Calculated properties

At the level of a mean-field microkinetic model on rev-vdW-DF2 (worse than guessing on published processes), thermal ALD of TiSi on Si-terminated TiSi(210) (axes b < c < a) from Ti(N(CH3)2)4, then SiH3Cl (doses: 10 Pa for 2 s then 100 Pa for 10 s, with 5 s purges) (remark: this model missed its lab check; growth from the precursor alone may be false; the model has no sink for the precursor's carbon, so any that stays limits growth; saturation is unsure, as dense layers rebuild the surface; no growth of TiSi, with solid SiC favoured; that may be false, as this functional puts deposition too far uphill) shows a net growth per cycle (GPC) of Si at 100 °C of 0.00 atoms/nm², a net growth per cycle (GPC) of Ti at 100 °C of 0.00 atoms/nm², a net growth per cycle (GPC) of Si at 400 °C of 0.00 atoms/nm² and a net growth per cycle (GPC) of Ti at 400 °C of 0.00 atoms/nm².
According to a mean-field microkinetic model on RPBE//rev-vdW-DF2 (worse than guessing on published processes), thermal ALD of ZrSi2 on ZrSi2(021) with Si termination (lattice axes c < a < b), ZrCl4 then SiH3CH3 (doses: 10 Pa for 2 s then 100 Pa for 10 s, with 5 s purges) (remark: this model missed its lab check; saturation is unsure, as dense layers rebuild the surface; no growth of ZrSi2, with solid C favoured; that may be false, as this functional puts deposition too far uphill) has a net growth per cycle (GPC) of Si at 400 °C of 0.00 atoms/nm² and a net growth per cycle (GPC) of Zr at 400 °C of 0.00 atoms/nm².
At the level of a mean-field microkinetic model on r2SCAN+rVV10//rev-vdW-DF2 (worse than guessing on published processes), the thermal ALD process for WSi2 with WOCl4 as the first precursor and SiH2Cl2 as the second reactant on Si-terminated tetragonal WSi2(112) (doses: 10 Pa for 2 s then 100 Pa for 10 s, with 5 s purges) (remark: this model missed its lab check; some by-products' volatility is assumed; saturation is unsure, as dense layers rebuild the surface; no growth of WSi2, with solid SiO2 favoured; that may be false, as this functional puts deposition too far uphill) shows a net growth per cycle (GPC) of Si at 200 °C of 0.00 atoms/nm² and a net growth per cycle (GPC) of W at 200 °C of 0.00 atoms/nm².
At the level of a mean-field microkinetic model on optB88-vdW//rev-vdW-DF2 (worse than guessing on published processes), thermal ALD of Ti5Si3 on Si/Ti-terminated Ti5Si3(0001) from TiCl4, then SiH2I2 (doses: 10 Pa for 2 s then 100 Pa for 10 s, with 5 s purges) (remark: this model missed its lab check; some by-products' volatility is assumed; no growth of Ti5Si3; that may be false, as this functional puts deposition too far uphill) shows a net growth per cycle (GPC) of Si at 100 °C of 0.00 atoms/nm², a net growth per cycle (GPC) of Ti at 100 °C of 0.00 atoms/nm², a net growth per cycle (GPC) of Si at 200 °C of 0.020 atoms/nm² and a net growth per cycle (GPC) of Ti at 200 °C of 0.014 atoms/nm².
At the level of a mean-field microkinetic model on r2SCAN+rVV10//rev-vdW-DF2 (worse than guessing on published processes), thermal ALD of TiSi2 on Si-terminated C49-TiSi2(021) (axes a < c < b) using Ti(CH3CH(CH3)O)4 and SiH2Cl2 dosed in that order (doses: 10 Pa for 2 s then 100 Pa for 10 s, with 5 s purges) (remark: this model missed its lab check; growth from the precursor alone may be false; the model has no sink for the precursor's carbon, so any that stays limits growth; some by-products' volatility is assumed; no growth of TiSi2, with solid SiC favoured; that may be false, as this functional puts deposition too far uphill; not yet steady) shows a net growth per cycle (GPC) of Si at 200 °C of 0.010 atoms/nm² and a net growth per cycle (GPC) of Ti at 200 °C of 0.0051 atoms/nm².
At the level of a mean-field microkinetic model on RPBE//rev-vdW-DF2 (worse than guessing on published processes), thermal ALD of RhSi on silicon-terminated RhSi(011) (MnP structure type, b < a < c) with [RhCl(CO)2]2 as the precursor followed by Si3H8 as the co-reactant (doses: 10 Pa for 2 s then 100 Pa for 10 s, with 5 s purges) (remark: this model missed its lab check; growth from the precursor alone may be false; the model has no sink for the precursor's carbon, so any that stays limits growth; some by-products' volatility is assumed; saturation is unsure, as dense layers rebuild the surface; self-limited growth, off the film's composition; the amount may depend on the film's assumed reach) shows a net growth per cycle (GPC) of Si at 300 °C of 0.41 atoms/nm².